formula & space group & functional & remark & result \\
\hline
Hf$_{2}$Pt$_{2}$GaSb & I$\bar{4}$2d & r2SCAN & - & largest squared electromechanical coupling factor for thickness-shear vibration 0.4 %; highest e$_{31}$,f under substrate clamping 0.24 C m⁻²; highest piezoelectric harvester figure of merit 0.35 GPa \\
Hf(AsO$_{4}$)F & C2/m & r2SCAN & - & static ε$_{r}$ 11.5 \\
MnCN$_{2}$ (manganese(II) carbodiimide) & R$\bar{3}$m & r2SCAN & - & Δa/a$_{0}$ in percent at a ΔV/V$_{0}$ of 1% 0.47; linear strain along c (%) per 1% increase in volume 0.07 \\
Ba$_{5}$Bi$_{2}$O$_{10}$ & Cc & r2SCAN & signs depend on the cell's orientation & e31 coefficient 0.12 C m⁻²; e32 coefficient 0.19 C m⁻²; e33 coefficient 0.29 C m⁻²; e35 coefficient 0.20 C m⁻² \\